{"formula": "hydroxylated monoclinic HfO2(001), with 7.6 bridging OH per nm²", "case": "Hf atom (in C6H16HfN2; bonded to 2 N, and to 3 O of the surface) of the adsorbed product of the step O-H* + O-Hf(NEtMe)3* → (O)2Hf(NEtMe)2* + HNEtMe (earlier: Hf(NEtMe)4 binds at O-H and loses NEtMe as HNEtMe), coverage 0.95 per nm²", "xc": "PBEsol ΔSCF on r2SCAN+rVV10 geometries", "remark": "its lab check passed, but had no case like this; the product may have lower forms; less sure for a transition metal in a compound", "core-level Hf 4f7/2 binding-energy shift (relative to the substrate's own line) [eV]": -0.48}